K2CaC2O6 in R-3m, -1.5% biaxial strain in the (0001) plane by GGA-PBE (remark: doubtful) -> hole effective mass (harmonic mean over directions) 2.261 m₀
ordered NaBr0.25Cl0.75 in Pm-3m, no. 221, biaxial ε_∥ = +1.5%, (001) plane by revPBE+D3(BJ) -> average volume per atom 23.5 A^3/atom
intermetallic NdMn5In in C2/m, no. 12 by GGA-PBE -> average volume per atom 16.5 A^3/atom
TiGe (titanium germanide) in I-4m2, no. 119 by SevenNet-0 (machine-learned potential) -> average volume per atom 17.0 A^3/atom
Sb3AlAs4 in Pmm2, no. 25 by GGA-PBE -> D_calc 5.698 g/cc, avg. NN distance r_NN 2.650 angstrom, cell parameter a 4.057 angstrom, b 11.29 angstrom, c 4.403 angstrom, Sb-site bond length averaged over the 4 nearest neighbours 2.828 angstrom
bcc iron in Im-3m, no. 229 by GGA-PBEsol (remark: doubtful) -> elastic stiffness coefficient c12 166.2 GPa [lab value: C12 146 GPa (single crystal, derived from measured Young's and shear moduli)]
ordered Sn0.125Si0.875 in R3m, no. 160, biaxial ε_∥ = -1%, (0001) plane by GGA-PBE -> out-of-plane strain ε_⊥ for the (0001) orientation 0.476 %
intermetallic BaMnZn2 in P4/mmm, no. 123, spin polarisation off by GGA-PBE -> cell parameter a 3.251 angstrom, c 7.539 angstrom, D_calc 6.730 g/cc, avg. NN distance r_NN 2.697 angstrom